formula & system & functional & remark & ΔE$_{mix}$ vs. isostructural 2D HfSeTe and 2D HfSTe [meV/atom] \\
\hline
Hf$_4$SeS$_3$Te$_4$ & two-dimensional structure & PBE & doubtful: the cell and its end members may not have kept one structure & -0.899 \\
Hf2SeSTe2 & sheet & PBE & doubtful: the cell and its end members may not have kept one structure & -1.461 \\